We ran LAK on r2SCAN geometries on an O atom (bonded to 3 In and 1 Ga; 3.53 Å from the defect) at interstitial H (charge +1; as a hydroxyl; nearest metals Ga at 2.6 Å, Zn at 2.7 Å, In at 2.7 Å, In at 3.0 Å and In at 3.0 Å) in amorphous InGaZnO4 cooled from the melt at 270 K/ps (remark: such values missed their lab check; a learned potential made the glass; includes a lasting rearrangement of the glass) and found that its quadrupole coupling C_Q of ¹⁷O is -2.71 MHz.